Q: What does r²SCAN+D3 give for 3R-NbSe2 (R3m) (remark: the magnetic order is undecided)?
A: The net spin moment is 0.30 μ_B/atom.

Task: estimate the r²SCANh result for Ba15SnTe8O40 (P1).
Answer: net spin moment 0.00 μ_B/atom

Task: estimate the HSE result for LuAuO2 (R-3m, no. 166).
Answer: net spin moment 0.00 μ_B/atom

Task: estimate the r²SCAN result for Y11OsF36 (P1, no. 1).
Answer: net spin moment 0.00 μ_B/atom

Q: What does r²SCAN give for TaNb2W2 (I4/mmm, no. 139)?
A: The net spin moment is 0.00 μ_B/atom.

Q: What does r²SCAN give for NaV4O8 (I4/m, no. 87)?
A: The net spin moment is 0.38 μ_B/atom.

Q: What does HSE give for Li2Sn3(P2O7)2 (P-1, no. 2)?
A: The net spin moment is 0.00 μ_B/atom.

Task: estimate the HSE result for Ba3Mo2O9 (R-3m).
Answer: net spin moment 0.00 μ_B/atom

Q: What does r²SCAN+rVV10 give for LiZn2GaS4 (I-42m)?
A: The net spin moment is 0.00 μ_B/atom.

Q: What does r²SCAN give for UZr3N4 (P2/c, no. 13) (remark: the magnetic order is undecided)?
A: The net spin moment is 0.00 μ_B/atom.

Task: estimate the r²SCAN+U result for SrSmCoO4 (I4mm) (remark: 4f moments left out).
Answer: net spin moment 0.00 μ_B/atom

Task: estimate the r²SCAN+U result for Pb5Zr2Ti3O15 (Pmm2, no. 25).
Answer: net spin moment 0.00 μ_B/atom

Q: What does r²SCAN give for LaNiBiO (P4/nmm, no. 129)?
A: The net spin moment is 0.00 μ_B/atom.

Q: What does r²SCAN give for GdOCl (P4/nmm)?
A: The net spin moment is 0.00 μ_B/atom.

Task: estimate the r²SCAN result for CdBeS2 (I-42d, no. 122).
Answer: net spin moment 0.00 μ_B/atom

Task: estimate the PBE0 result for Ca2ZrO4 (Pbam).
Answer: net spin moment 0.00 μ_B/atom